1. tantalum copper arsenide (Ta2CuAs4) (space group P-4m2): DFT-LDA atomic volume 16.9 Å3/atom
2. barium magnesium selenide (BaMgSe2) (space group Cmcm): GGA-PBEsol atomic volume 28.9 Å3/atom
3. S2 Sb1 Y3 (space group Immm): r²SCAN atomic volume 24.1 Å3/atom
4. Sr2MgZn (space group P4/mmm), +2.25% shear strain between [100] and [001]: PET-OMat-S (machine-learned potential) (remark: without LO-TO splitting) ω_max(Γ) 161 cm-1